| compound | system | theory | remark | result |
|---|---|---|---|---|
| fluorinated (10-10) facet of wurtzite-phase ZnO carrying 11.9 F per square nanometre | ligand transfer F* + Al(NMe2)3 → NMe2* + AlF(NMe2)2, which hands NMe2 to a top Zn atom (originally bonded to 4 F and 1 O), surface unit cell of 1.34 nm² | ωB97M-V//r2SCAN+rVV10 | not checked against measurements; the surface is metastable, as it has a lower form | ΔE (separated reactants → separated products, most stable surface structure found) -1.24 eV |
| splitting of surface-bound AlH(CH3)2 into surface-bound Al(CH3)2 and H on the Al/Ni-terminated (110) face of NiAl already carrying 3.2 PF3 adsorbates per square nanometer | 0.94 nm² surface supercell | RPBE//rev-vdW-DF2 | this method puts whole depositions too far uphill | surface reaction energy ΔE, each adsorbate in its own cell -0.17 eV |
| formation of cyclo[C(CH2)CCCHCH(O)]* and H* from cyclo[C(CH3)CCCHCH(O)]* on the Ir(100) facet | - | rev-vdW-DF2 | not checked against measurements | surface reaction energy ΔE, each adsorbate in its own cell -0.05 eV |
| elementary step AlH2* → AlH* + H* at the Al/Ru-terminated (110) surface of RuAl | - | r2SCAN+rVV10//rev-vdW-DF2 | this method puts whole depositions too far uphill; the slab's lower magnetic state isn't used | surface reaction energy ΔE, each adsorbate in its own cell -0.18 eV |
| organosilicate glass (SiCOH) with one methyl group to each Si (modelled as Si22C22O33H66) | reaction Si-O + CH3OH → Si-OCH3 + H-O of one molecule with one Si-O bond, mean over 3 typical bonds | r2SCAN on r2SCAN+rVV10 geometries | the same calculation in r2SCAN+rVV10 missed its lab check on reaction energies; the glass is a bond-switching model | reaction energy ΔE referenced to the isolated molecule and the bare glass, negative if favorable 0.46 eV |
| bare β-Si3N4(0001) | reaction SiH2(NEt2)2 → SiH2(NEt2)* + NEt2* (dissociative adsorption), 1.50 nm² surface cell | r2SCAN+rVV10 | not checked against measurements; other bonds change too | ΔE_rxn (separated reactants → product) -5.58 eV |
| clean alpha-Al2O3 (0001) | reaction BCl3 → BCl2* + Cl* (dissociative adsorption), surface cell area 1.37 nm² | RPBE//r2SCAN+rVV10 | not checked against measurements; the product has a lower form | ΔE_rxn from the separated reactants to the product -1.39 eV |
| the reaction Ti(CH3CH(CH3)O)* → TiO* + CH3CHCH3* on N/Ti-terminated TiN(100) | - | optB88-vdW//rev-vdW-DF2 | this method puts whole depositions too far uphill | surface reaction energy ΔE, each adsorbate in its own cell -0.73 eV |
| the reaction Ti(CH3)2* → Ti(CH2)(CH3)* + H* on Si/Ti-terminated C54-TiSi2(131) (axes a < b < c) | - | RPBE//rev-vdW-DF2 | this method puts whole depositions too far uphill | surface reaction energy ΔE, each adsorbate in its own cell 0.67 eV |
| Si0.5Ge0.5(100)(2×1) with one F per dimer atom | etch step (*Ge)GeF3 + *Ge-F → *Ge + *Ge + GeF4(g) (GeF4 leaving, with a neighbour's F; once the site has reacted with 2 F2), surface unit cell of 1.22 nm² | HSE06-D3(BJ)//r2SCAN+rVV10 with a ωB97M-V cluster correction | r2SCAN+rVV10 missed its lab check on desorption; one random arrangement of the alloy | ΔEr for forming the separated products 1.84 eV; energy of the desorbed gaseous product relative to its adsorbed state 0.45 eV |
| (100) surface of LiF | ligand transfer F* + PCl3 → Cl* + PFCl2, which hands Cl to a top Li atom (originally bonded to 5 F), surface unit cell of 1.18 nm² | RPBE//r2SCAN+rVV10 | not checked against measurements; the product has a lower form | reaction energy from the separated reactants to the separated products 1.30 eV |
| GeSe (amorphous) | reaction Ge-Ge + H2 → Ge-H + H-Ge of one molecule with one Ge-Ge bond, single site chosen for a low-energy TS: bond length 2.65 Å, Ge under attack bound to 2 Se and 2 Ge, departing Ge bound to 2 Se and 2 Ge with angles of 92°, 114° and 116° to that bond | PBE0-D3(BJ) on r2SCAN+rVV10 geometries | the same calculation in r2SCAN+rVV10 missed its lab check on reaction energies; a learned potential made the glass | reaction energy ΔE referenced to the isolated molecule and the bare glass, negative if favorable 0.66 eV |